DFT results

Compound  Space group  System  Method  Result
WMo8  I4/mmm  -  r²SCAN  unit cell dimension a 9.458 Å; c-axis lattice parameter 3.154 Å; density ρ 11.20 g cm⁻³; average nearest-neighbor distance 2.730 Å; min. internuclear distance 2.729 Å
Sc2IrCo  P4/mmm  Y substituting for Sc, 1 in 16  r²SCAN  unit cell dimension a 4.540 Å; c-axis lattice parameter 3.182 Å; avg. dopant–NN distance (8 neighbors) 2.830 Å; ΔV_atom/V_atom 1.405 %
La2PtPdP2  P-6m2  S substituting for P (next to 3 Pd), 1 in 8  r²SCAN  unit cell dimension a 4.242 Å; c-axis lattice parameter 8.153 Å; avg. dopant–NN distance (3 neighbors) 2.511 Å; ΔV_atom/V_atom -0.021 %
Ca2LaO6Ta  Pc  silver-for-calcium substitution (Ag_Ca) (4-fold site), site fraction 1/8  r²SCAN  unit cell dimension a 5.669 Å; cell parameter along the b axis 5.936 Å; c-axis lattice parameter 9.865 Å; avg. dopant–NN distance (4 neighbors) 2.261 Å; ΔV_atom/V_atom 0.453 %